1. Ag$_2$S$_2$SiTe$_2$Zn (C2, monoclinic): r2SCAN (remark: doubtful) hole mass (harmonic mean over directions) 0.997 m_e
2. LaNaS$_4$Sr$_2$ (P2/m, monoclinic): PBEsol+D3 hole mass (harmonic mean over directions) 0.842 m_e
3. Be2Zn4S2TeSe3 (C2): PBEsol hole mass (harmonic mean over directions) 0.312 m_e, shear modulus (Hill average) 34.18 GPa, Young's modulus (Hill average) 88.24 GPa, Poisson's ratio (Hill average) 0.291, longitudinal speed of sound in a polycrystal 4.890 km/s
4. ordered AgGaS$_{0.5}$Te$_{1.5}$ (C2, monoclinic): WC hole mass (harmonic mean over directions) 0.154 m_e